Simulation summary

formula, case, method, remark, result
"Zn_6 on bare Si(100)-p(2×2) featuring buckled surface dimers, no passivation", "lowest total energy among the structures sampled, no cluster-surface reaction", rev-vdW-DF2, the same calculation in r2SCAN+rVV10 missed its lab check, "binding energy per atom relative to isolated adatoms (positive = bound) 0.19 eV; binding energy of one atom to the rest of the adsorbed cluster, relative to an isolated adatom (positive if bound) 0.52 eV; E_form per atom (vs. bulk metal) -0.16 eV; binding energy per atom relative to free atoms (positive = bound) 1.26 eV; energy cost of dividing into two surface-bound clusters with 4 and 2 atoms 0.92 eV; energy cost of dividing into two surface-bound clusters with 3 and 3 atoms 1.06 eV"
a 3-atom Ag cluster on α-cristobalite SiO2(101) with 2.4 OSiMe3 and 2.4 OH per nm², "lowest form found, unreacted with the surface", DFT (PBEsol), the same calculation in r2SCAN+rVV10 missed its lab check; an atom lies within the surface; may include a change of the surface itself, "binding energy per atom relative to isolated adatoms (positive = bound) 1.07 eV; binding energy of one atom to the rest of the adsorbed cluster, relative to an isolated adatom (positive if bound) 1.07 eV"